First-principles data

At the r2SCAN level, the HgCd₂Te₃(010) surface (Cc) (13.8 Å slab) shows an E_surf of 0.21 J/m². At the r2SCAN+D3(BJ)+SOC level, the PtTa₄(100) surface (I4/m) (3.5 Å slab) shows an E_surf of 2.89 J/m². According to N12, the (100) surface of In2Al3N5 (C2) (3.6 Å film) (remark: doubtful: it includes the strain energy of another functional's geometry) has an E_surf of 1.98 J/m². According to PET-OMat-S (machine-learned potential), the SnZr₃(001) surface (Cmcm) (10.3 Å slab) has an E_surf of 1.30 J/m². According to LDA, the L21 InNi₂U(110) surface (4.5 Å slab) has an E_surf of 1.61 J/m². According to HISS, the (110) surface of RuH (Fm-3m) (8.4 Å film) (remark: doubtful: it includes the strain energy of another functional's geometry) has an E_surf of 2.38 J/m². According to r2SCAN+SOC, the PtPdCaGe₂(100) surface (I4̄m2) (8.6 Å slab) has an E_surf of 0.99 J/m². At the PBEsol level, the (001) surface of GdVO4 (I41/a) (11.3 Å film) shows an E_surf of 0.73 J/m². At the PET-MAD-S 1.6 (machine-learned potential) level, the Ca₃Sr₄(110) surface (I4/mmm) (9.7 Å slab) shows an E_surf of 0.44 J/m². At the HSE12s level, the SnAg₆Au₅(001) surface (Immm) (18.4 Å slab) (remark: doubtful: it includes the strain energy of another functional's geometry) shows an E_surf of 0.93 J/m². According to BEEF-vdW, the VCsCl₆(110) surface (F4̄3m) (17.7 Å slab) (remark: doubtful: it includes the strain energy of another functional's geometry) has an E_surf of 0.11 J/m². At the TPSS level, the (100) surface of BaSrZr2O6 (I-42m) (8.7 Å film) (remark: doubtful: it includes the strain energy of another functional's geometry) shows an E_surf of 1.14 J/m². According to SOGGA, the AuRu₄Sc₅(101) surface (P4/mmm) (9.4 Å slab) (remark: doubtful: it includes the strain energy of another functional's geometry) has an E_surf of 2.39 J/m². According to PBEsol, the Sc₃Se₂S(001) surface (Immm) (11.4 Å slab) has an E_surf of 0.78 J/m². According to HSE06, the SnAg₅Au₆(010) surface (C2/m) (13.1 Å slab) (remark: doubtful: it includes the strain energy of another functional's geometry) has an E_surf of 0.91 J/m². According to r2SCAN+D3(BJ), the (001) surface of Rb2TcBr2I4 (C2/m) (12.6 Å film) has an E_surf of 0.17 J/m². According to PET-OMat-S (machine-learned potential), the Al₃Cu₂Ru(101) surface (P4/mmm) (14.2 Å slab) has an E_surf of 1.80 J/m². According to HSE06, the Ag₃AsS₄(100) surface (I4̄2m) (5.6 Å slab) has an E_surf of 0.27 J/m². According to HSE06, the Ca₂SrTe₃(001) surface (Immm) (20.4 Å slab) has an E_surf of 0.68 J/m². At the CHGNet 0.3.0 (machine-learned potential) level, the Cu₂Ir₃(101̄1) surface (R3̄m) (9.2 Å slab) shows an E_surf of 1.69 J/m². According to PBEsol, the (100) surface of RhZn8 (I4/mmm) (8.2 Å film) has an E_surf of 1.13 J/m². At the HSE06 level, the Hf₆NO(101̄0) surface (R3̄) (8.0 Å slab) (remark: doubtful: it includes the strain energy of another functional's geometry) shows an E_surf of 2.26 J/m². At the PBEsol level, the Pt₂MnZr(100) surface (I4/mmm) (10.0 Å slab) shows an E_surf of 2.19 J/m². According to r2SCAN, the Sn₈AgAu₆(0001) surface (R3̄) (12.5 Å slab) has an E_surf of 0.32 J/m². At the r2SCAN level, the SnPbS₂(010) surface (C2/m) (12.3 Å slab) (remark: doubtful: the cells may differ in a second way, such as a distortion that only some of them made, so their differences needn't come from the stated change) shows an E_surf of 0.15 J/m². According to HSE06, the AlMgCa(101̄0) surface (P6̄2m) (6.8 Å slab) (remark: doubtful: it includes the strain energy of another functional's geometry) has an E_surf of 0.92 J/m². At the PBEsol level, the (100) surface of Mg2Ga2Al3 (C2/m) (9.5 Å film) shows an E_surf of 0.81 J/m². According to SevenNet-l3i5 (machine-learned potential), the Cu₂Pt(101̄0) surface (P3̄m1) (11.6 Å slab) has an E_surf of 1.61 J/m². According to r2SCAN, the Rh₂BaGeP(100) surface (I4mm) (6.0 Å slab) has an E_surf of 1.29 J/m². At the r2SCAN level, the Al₂Sc₂La(100) surface (P4/mbm) (4.3 Å slab) shows an E_surf of 1.37 J/m². According to optB88-vdW, the Lu₂Te₃(112̄0) surface (R3̄) (11.0 Å slab) (remark: doubtful: it includes the strain energy of another functional's geometry) has an E_surf of 0.69 J/m². According to HISS, the IrLiCs₂Br₆(112̄0) surface (P3̄m1) (14.9 Å slab) (remark: doubtful: it includes the strain energy of another functional's geometry) has an E_surf of 0.14 J/m².